aqueous-phase [As(C2H3O2)(OH)2], trigonal pyramidal, singlet, ligand bound by 1 carboxyl O; ligand, in any protonation state: acetate by B3LYP-D4/C-PCM with 12 explicit outer waters -> mean bond length from As to the ligand's carboxyl O 1.949 Å, mean bond length from As to hydroxide 1.780 Å, number of hydrogen bonds donated to the outer waters 2, number of hydrogen bonds accepted from the outer waters 4